Formula & Symmetry & Case & Theory & Remark & Highest-frequency Γ mode without LO–TO splitting [1/cm] \\
\hline
Pb4SnSSe4 & R3m & - & PBEsol & without LO-TO splitting & 201 \\
MgHgTe2 & Pmn21, no. 31 & at 1 gigapascals & HSE06 & without LO-TO splitting & 272 \\
AgAl7 & P-1, no. 2 & - & EAM (force field) & without LO-TO splitting & 295 \\
B3PAsSb & Cm, no. 8 & uniaxially strained by +1.6% along [100] & r²SCAN & without LO-TO splitting & 743 \\
Hg3SbI3 & Pm & - & HSE06 & without LO-TO splitting & 179 \\
Co3CdN & Pm-3m, no. 221 & - & PET-OMat-S (machine-learned potential) & without LO-TO splitting & 507 \\
Sc2InAlN4 & P3m1, no. 156 & - & SevenNet-l3i5 (machine-learned potential) & without LO-TO splitting & 739 \\
Al2PAs & I-42d, no. 122 & - & PET-OMat-S+D3(BJ) (machine-learned potential) & without LO-TO splitting & 433 \\
K3NbO4 & I4/mmm, no. 139 & - & r²SCAN & without LO-TO splitting & 771 \\
wolframite-type ScNbO4 & - & +2% (001) biaxial strain & PBEsol & without LO-TO splitting & 787 \\
GeSi3O8 & P2/m, no. 10 & - & PET-OMAD-S (machine-learned potential) & without LO-TO splitting & 937 \\
ZnSiN2 & I-42d, no. 122 & -2% (110) biaxial strain & PBEsol & without LO-TO splitting & 909 \\